DFT results

r2SCAN+rVV10 run on P6/mmm FeSn(20-21) on top of Fm-3m Cu(100), coincidence cell 3 finished: work of separation = 2.66 J/m², shortest distance across = 2.52 Å, contact potential = -0.349 eV